[DFT-r2SCAN] reduced-density amorphous InGaZnO4 (ρ = 5.24 g cm⁻³), In atom (bonded to 6 O; 3.98 Å from the defect) at an O vacancy holding two H (charge 0; as two H on metals; the missing O was bonded to 1 In, 1 Ga and 1 Zn; nearest metals Ga at 1.7 Å, Zn at 1.8 Å, In at 2.7 Å, Zn at 2.8 Å and In at 3.5 Å) (remark: such values missed their lab check, which had only other elements; a learned potential made the glass): quadrupole coupling C_Q of ¹¹⁵In = -149 MHz, field-gradient asymmetry η = 0.48